DFT results

Calculations on the (110) surface of Ni4Si in I4/m (3.8 Å film) with r2SCAN (remark: doubtful: the average over energy may be far from the value at the Fermi level itself, and can even change the other way) yield an electronic density of states near the Fermi level (within about 0.2 eV) of 1.892 states/eV per atom.
With r2SCAN, we obtain for a film, in (0001) orientation, of Ta2WCo9 (roughly 12 Å in thickness, a {111} face of the cubic parent, outermost cobalt substituted with iridium) an electronic density of states near the Fermi level (within about 0.2 eV) of 0.736 states/eV per atom.